Calculated properties

* amorphous InGaZnO4 (cooled at 3 K/ps), O atom (bonded to 1 In, 1 Ga and 1 Zn; 2.79 Å from the defect) at interstitial H (charge -1; as H on metal; nearest metals In at 1.9 Å, Zn at 1.9 Å, Zn at 2.5 Å, In at 3.2 Å and In at 3.3 Å): HSE06 on r²SCAN geometries (remark: such values missed their lab check; a learned potential made the glass; usually not the lowest form at this charge; includes a lasting rearrangement of the glass) oxygen-17 quadrupolar coupling C_Q -4.83 MHz